Computed values

cesium hexafluoromanganate(IV) (Cs2MnF6) (Fm-3m) by r2SCAN+U → theoretical density 4.03 g/cm³ [experiment: density 4.068 g/cm³ (K2PtCl6 type, X-ray density)]
AcCl2F (P63/mmc) by r2SCAN+rVV10 → energy cost of exfoliation per unit area (ΔE_exf) 12.2 meV/Å^2
CuS2Ti (P-3m1) by r2SCAN → ΔH_f -1.1 eV/atom
O12Re2Y5 (C2/m) by PBE → theoretical density 6.63 g/cm³, energy above the convex hull of competing phases -23 meV atom⁻¹, cohesive energy 6.82 eV/atom
Cs2KO6Os (Fmm2) by r2SCAN (remark: the magnetic order is undecided) → largest local moment 0.80 Bohr magnetons, spontaneous magnetization 0.06 T, energy by which FM order is favored over the best competing order 0.0 meV per magnetic atom
CrPSe3 (C2/m) by r2SCAN → current spin polarization along the optimal direction 0.0 %, maximum altermagnetic spin splitting 0.00 eV, average AM spin splitting 0.000 eV
ClF3Hf (I4mm) by DD-r2SCANH with spin-orbit coupling → excess of the smallest direct bandgap over the fundamental bandgap at the DD-r2SCANH level 0.00 eV
CaCuP (P63/mmc) by r2SCAN → theoretical density 4.07 g/cm³, energy above the convex hull of competing phases -131 meV atom⁻¹, cohesive energy 4.12 eV/atom
ClLu3Se4 (Cc) by PBE → ΔH_f -1.8 eV/atom
ReTcO4 (P2/c) by r2SCAN → largest local moment 0.53 Bohr magnetons, spontaneous magnetization 0.00 T, absolute spin polarisation at the Fermi level 0.0 %, energy by which FM order is favored over the best competing order -25.8 meV per magnetic atom
copper pyroarsenate (Cu2As2O7) (C2/m) by r2SCAN → net magnetic moment μ 0.0 μ_B/atom
Al2Ba2Fe2H13 (P3m1) by r2SCAN → ΔH_f -0.3 eV/atom
LiSrCu2F7 (P1) by r2SCAN (remark: the magnetic order is undecided) → net magnetic moment μ 0.0 μ_B/atom
Ag2Si2Y (I4/mmm) by r2SCAN → average volume per atom 18 Å³/atom
Ga3Hg2InTe8 (P-4) by r2SCAN+rVV10 → theoretical density 6.36 g/cm³, energy above the convex hull of competing phases 1 meV atom⁻¹, cohesive energy 2.73 eV/atom
BaN4P2 (Ama2) by r2SCAN → average volume per atom 13 Å³/atom